With r²SCAN+rVV10, we obtain for HCOOH/a-SiO2 (dried surface, strained exposed Si, 1.4 free OH nm⁻²) (0.69 intact molecules per nm²) (remark: one small patch, and a learned potential made the glass; the surface is metastable, as it has a lower form; at best metastable, as a reacted form is lower in r2SCAN+rVV10) an E_def,surf of 0.80 eV, an adsorbate strain energy (distortion/interaction analysis) of 0.12 eV, an interaction energy of the deformed adsorbate and surface of -1.93 eV, a dispersion component of the adsorption energy from the nonlocal correlation functional of -0.16 eV, a ΔZPE of adsorption of 0.08 eV and a top harmonic vibrational wavenumber of the adsorbate of 3680 cm⁻¹.
With BEEF-vdW on rev-vdW-DF2 geometries, we obtain for an ordered monolayer of the phosphonic acid C2H7O3P (R-PO(OH)2 → RPO3H* + H*, R = ethyl, H* on a surface anion) on clean (001) surface of monoclinic HfO2 (packing density 3.79 molecules/nm², 1 per supercell) (remark: not checked against measurements) a monolayer formation energy per molecule from the uncoated substrate and the vapor (negative values favorable) of -2.68 eV.
With r²SCAN ΔSCF on r²SCAN+rVV10 geometries, we obtain for a C atom (in C5H8InO3; bonded to H and 2 C) of the adsorbed product of the step O-In(acac)2* + H2O → O-In(OH)(acac)* + Hacac (earlier: In(acac)3 binds at O-H and loses acac as Hacac) on amorphous InGaZnO4 bearing 6.9 OH groups per square nanometer (areal coverage of 0.86 per square nanometer) (remark: its lab check passed, but had no case like this; one small patch, and a learned potential made the glass; the surface is metastable, as it has a lower form; the product may have lower forms) a C 1s core-level binding energy (CLBE, from the surface's pre-adsorption vacuum level, aligned to one measured peak) of 288.86 eV.
Calculations on the aqueous cleavage of the Si-O bond of SiF2-O in the ring SiF2O(SiH2O)2 (a cluster model of strained SiO2) by acid hydrolysis with H3O⁺ (1 M etchant, 3 more waters treated explicitly, associative channel) with LC-ωPBE-D3(BJ)/SMD//B3LYP-D4 (remark: this method missed its lab check; probably too high, as the hydronium must stay beside the bond) yield a ΔG‡(25 °C, largest rise from reactants or any earlier minimum) of 75.4 kJ mol⁻¹ and a per-bond log10 TST rate (rate in s⁻¹) for 1 M etchant at T = 25 °C of -0.4.
With RPBE//rev-vdW-DF2, we obtain for the reaction MoO2Br2(g) + 3 SiH4(g) → Mo(s) + SiBr2(g) + 2 SiH3OH(g) + 2 H2(g) (remark: this method missed its lab check, putting depositions too far uphill) a ΔE_rxn (electronic) of -0.26 eV, a reaction free energy at 200 °C with each gas at 1 bar of -0.87 eV, a reaction free energy at 300 °C with each gas at 1 bar of -1.03 eV and a reaction free energy at 400 °C with each gas at 1 bar of -1.19 eV.
Calculations on a surface Ru atom (bonded to H and 9 Ru; level with the adsorbate-free surface's top heavy atom) beside reacted Ta(NMe2)5 (split into C8H24N4Ta (on Ru) and C2H6N (on Ru)) on bare (0001)-oriented ruthenium surface (areal coverage of 0.99 per square nanometer) with r²SCAN on r²SCAN+rVV10 geometries (remark: other products may be lower) yield a ground-state q_Bader(Ru) of -0.01 e and a net Bader charge of the core-ionized ruthenium atom, core-hole charge included of -0.28 e.
Calculations on outward hopping of B atoms at the NiAl(110) surface with Al/Ni termination (initial state: most stable subsurface site down to 2.15 Å, final state: most stable surface site, 1.4 B atoms nm⁻²) with RPBE + harmonic transition-state theory on rescaled rev-vdW-DF2 geometries and vibrations (remark: not checked against measurements) yield a log₁₀ k (T = 200 °C, k in s⁻¹) of 12.2, a log₁₀ k (T = 300 °C, k in s⁻¹) of 12.4 and a log₁₀ k (T = 400 °C, k in s⁻¹) of 12.5.
Calculations on the SiCl(CH3)2/Ir(111) adsorption system with optB88-vdW//rev-vdW-DF2 (remark: the same calculation in rev-vdW-DF2 missed its lab check) yield a formation energy w.r.t. CH4(g) + SiH4(g) + HCl(g) + H2(g) of -2.31 eV.